Simulation summary

HSE06-D3(BJ)//r2SCAN+rVV10 predicts that the etch step *OH + *OH → *O + H2O(g) (H2O forming from OH and a neighbouring OH; once the site has reacted with 2 HF) on bare bixbyite In2O3(111) (1.78 nm² cell) (remark: not checked against measurements; a better way to the gas may need less; the product is barely a minimum) has a desorption energy of the gas-phase product of 1.19 eV. r2SCAN+rVV10 gives the reaction N-H* + AlHMe2 → N-AlMe2* + H2 (first ligand exchange) on NH2/H-terminated AlN(10-10), with one NH2 per surface Al and one H per surface N (0.93 nm² surface cell) (remark: not checked against measurements; includes a rearrangement after desorption) a desorption energy of the gaseous product of -1.11 eV.